{"compound": "a Ga vacancy with added 3 H near the interface of amorphous HfO2 on amorphous InGa3Zn2O8", "system": "3.0 Å into the amorphous InGa3Zn2O8 from interface 1", "method": "HSE06", "remark": "one site in one model; shallow levels aren't counted; includes a wider rearrangement of the stack", "q(EF = E_VBM), a-InGa3Zn2O8 [e]": 3, "stable charge q with the Fermi energy at the amorphous InGa3Zn2O8 conduction-band edge [e]": 0.00}